Task: estimate the r2SCAN meta-GGA result for a neutral In vacancy in Hf3Ti2In3 in P63/mcm (32-atom cell).
Answer: DOS within ~0.4 eV of EF 1.012 states/eV per atom

Task: estimate the HSE06 hybrid DFT result for Co6Ga5Al (010) in Cmmm (6.0 Å film).
Answer: vacuum work function 4.7 eV

Q: What does EAM (force field) give for Pt2Ag (001) in P21/m (8.3 Å film)?
A: The surface energy per unit area is 1.6 J m-2.

Q: What does DD-r2SCANH give for C substituting for N (site 4 of 4) in Mg2SnSiN4 in P21 (1 in 16)?
A: The calculated maximum gap around the Fermi energy is 2.722 eV, the calculated HOMO-LUMO gap is 2.722 eV, the total spin magnetic moment of the cell is 1 μ_B and the highest spin magnetic moment among all atomic sites is 0.374 μ_B.

Q: What does r2SCAN meta-GGA give for the point defect Hf_Ti in cubic TiAl3 (1 in 8)?
A: The unit-cell parameter a is 3.970 Å, the average bond length at the dopant site (12 nearest neighbors) is 2.838 Å and the change in average atomic volume is 1.064 %.

Task: estimate the TASK result for ErSeO3Cl (010) in Pnma (3.5 Å film).
Answer: net magnetic moment μ 0.5 μ_B/atom

Task: estimate the rVV10 result for LaYO2Te in I4mm (remark: doubtful: it includes the strain energy of another functional's geometry).
Answer: formation energy per atom -3.1 eV per atom

Q: What does r2SCAN meta-GGA give for ordered Hf0.5Ti0.5Ni (010) in P21/m (5.9 Å film)?
A: The DOS within ~0.2 eV of EF is 1.006 states/eV per atom.

Task: estimate the r2SCAN meta-GGA result for a (001) film of Tm (about 8 Å thick, with Y for the outermost Tm) (remark: doubtful).
Answer: DOS within ~0.2 eV of EF 2.439 states/eV per atom and spin polarization near the Fermi level 83.61 %

Task: estimate the r2SCAN meta-GGA result for the point defect Mo_W in D1a WNi4 (16.7% Mo).
Answer: DOS within ~0.4 eV of EF 0.976 states/eV per atom

Task: estimate the r2SCAN meta-GGA result for Zn4SeTe2S in Cm.
Answer: Hill-averaged shear modulus GH 28.08 GPa, polycrystalline Young's modulus (Hill) 72.61 GPa, highest zone-center phonon frequency of the computed cell 284.4 1/cm, ΔE_mix vs. Cm Zn4SeTe3 and Cm Zn4SeS3 33.52 meV/atom, Hill-averaged Poisson ratio 0.293 and polycrystalline longitudinal elastic wave velocity vl 4.247 km/s

Task: estimate the HSE06 hybrid DFT result for the neutral point defect H_i in SrMg2Rh2 in I4/mmm (25-atom cell, from the pure elements) (remark: doubtful: it includes the strain energy of another functional's geometry).
Answer: defect formation enthalpy ΔHf -0.7 eV

Q: What does LDA+U give for the point defect Cd_Sn in LN-type ZnSnO3 (1 in 8)?
A: The total spin magnetic moment of the cell is 1.993 μ_B and the highest spin magnetic moment among all atomic sites is 0.198 μ_B.

Q: What does HSE06 hybrid DFT give for CsNa2TaSe3S in Cm?
A: The formation energy per atom is -1.2 eV per atom.

Task: estimate the r2SCAN meta-GGA result for the neutral point defect V_Fe (site 2 of 2) in HfFe6Ga6 in Immm (26-atom cell).
Answer: DOS within ~0.4 eV of EF 0.510 states/eV per atom, spin polarization near the Fermi level -12.21 %, total spin magnetic moment of the cell 25.4 μ_B and highest spin magnetic moment among all atomic sites 2.658 μ_B

Q: What does GW (G0W0 from r2SCAN) give for the point defect Co_B (4-fold site) in MgB4 in Pnma (1 in 32)?
A: The calculated maximum gap around the Fermi energy is 0.728 eV and the calculated HOMO-LUMO gap is 0.728 eV.

Q: What does HSE06 hybrid DFT give for the (010) surface of ZnAl3 in C2/m (4.2 Å film)?
A: The vacuum work function is 4.3 eV.

Q: What does PBEsol+DMFT give for CaMnNiP2 (100) in I-4m2 (3.8 Å film)?
A: The largest long-lived d-shell local moment in the paramagnetic state is 3.245 μ_B and the maximum short-time (τ = 0) d-shell moment is 3.427 μ_B.

Q: What does rVV10 give for the point defect Te_Se in FeRhSe2 in P-4m2 (25% Te)?
A: The DOS within ~0.4 eV of EF is 0.696 states/eV per atom.

Task: estimate the HSE06 hybrid DFT result for Cs5KS6 in Amm2 (remark: doubtful: it includes the strain energy of another functional's geometry).
Answer: ΔE_mix vs. P-62m KS and P-62m CsS 1.84 meV/atom

Q: What does DFT (PBEsol) give for Y2MnAsO8 in I-4m2?
A: The hole conductivity effective mass (directional harmonic mean) is 3.477 m0, the Hill-averaged shear modulus GH is 52.41 GPa, the polycrystalline Young's modulus (Hill) is 139.2 GPa, the single-crystal elastic constant C11 is 228.7 GPa, the single-crystal elastic constant C12 is 50.52 GPa and the single-crystal elastic constant C13 is 92.20 GPa.

Q: What does DFT (PBEsol) give for the neutral point defect V_Os in Ba2OsH6 in Fm-3m (36-atom cell)?
A: The total spin magnetic moment of the cell is 2 μ_B and the highest spin magnetic moment among all atomic sites is 0.516 μ_B.

Task: estimate the r2SCAN meta-GGA result for the point defect Ag_Zn in CaCu2Zn2 in I4/mmm (1 in 10).
Answer: unit-cell parameter a 4.049 Å, unit cell dimension c 10.61 Å, average bond length at the dopant site (4 nearest neighbors) 2.588 Å and change in average atomic volume 0.834 %

Q: What does DFT-LDA give for IrNi4Zn5 (110) in P4/mmm (4.1 Å film) (remark: doubtful: it includes the strain energy of another functional's geometry)?
A: The surface energy per unit area is 2.4 J m-2.

Q: What does HSE06 hybrid DFT give for MnFeB2 (010) in Amm2 (4.3 Å film)?
A: The DOS within ~0.2 eV of EF is 0.289 states/eV per atom, the spin polarization near the Fermi level is -32.88 % and the highest spin magnetic moment among all atomic sites is 3.658 μ_B.

Q: What does DD-RSH-CAM give for Bi substituting for Cd (site 3 of 3) in MgCd5Te6 in P2 (1 in 10) (remark: doubtful)?
A: The total spin magnetic moment of the cell is 1 μ_B.

Task: estimate the DFT (PBEsol) result for the (100) surface of AuAg4In in C2/m (8.7 Å film) (remark: doubtful: the k-mesh, or the interpolation on it, may be too coarse).
Answer: vacuum work function 4.4 eV

Task: estimate the r2SCAN+D4+SOC result for the neutral point defect V_Br in SbTeBr in C2/m (36-atom cell, from the pure elements) (remark: doubtful: it includes the strain energy of another functional's geometry).
Answer: defect formation enthalpy ΔHf 2.1 eV

Task: estimate the SevenNet-0 (machine-learned potential) result for the point defect Cd_Ag in SrAgCuSi2 in I-4m2 (1 in 5).
Answer: energy of substitution 0.2 eV

Task: estimate the PET-OMat-S (machine-learned potential) result for V2AlN (11-20) in P63/mmc (5.7 Å film).
Answer: surface energy per unit area 2.3 J m-2

Task: estimate the r2SCAN+rVV10 result for a two-dimensional (2D) nanosheet of MoSTe in Imm2 (2 layers).
Answer: CBM depth below vacuum 4.1 eV

Task: estimate the HSE06+D3(BJ) result for the point defect Zr_Nb (site 2 of 2) in PtTiNb2S8 in P3m1 (1 in 8).
Answer: DOS within ~0.4 eV of EF 0.246 states/eV per atom